With DFT (PBE), we obtain for a 2D form of ordered SnSe₁.₅Te₀.₅ (in the unit cell of W₂Se₃Te) an avg. NN distance r_NN of 2.692 Å, a separation of the outermost nuclei along the surface normal of 5.215 Å and a mean distance d_avg of the 6 nearest atoms from the Sn site of 3.045 Å.

Calculations on ordered Sn₀.₅Ge₂.₅N₄ (R3̄m, rhombohedral) with r2SCAN+rVV10 yield an electron effective mass m* of 0.19 m_e.

With DFT-LDA, we obtain for Nb₂CuAl (Pmmm, orthorhombic) ((001) biaxial strain, ε = -0.5%) (remark: doubtful) a Fermi-surface average of v_F of 3.541 10⁵ m/s.

With PBE+D3(BJ), we obtain for SnSSe (P6̄m2, hexagonal) a V/N of 23 Å³ per atom.